Computed values

crystal & space group & method & CBM effective mass [m_0] \\
\hline
Ga5AlP4As2 & Cm & PBE+D3(BJ) & 0.13 \\